crystal  method  result
trigonal SnS₂(0001)/cubic SrO(100) interface  r²SCAN+rVV10  ideal work of separation 0.40 J m-2; shortest distance across the interface 3.24 Å; interface dipole barrier 1.15 eV
single-layer Sb₂Te₃ contacted by Bi(0001)  r²SCAN+rVV10  rigid work of separation 0.316 J m-2; out-of-plane spacing between the 2D layer and the electrode 3.212 Å; contact work function 3.965 eV; change in vacuum level upon adsorption of the 2D material 0.247 eV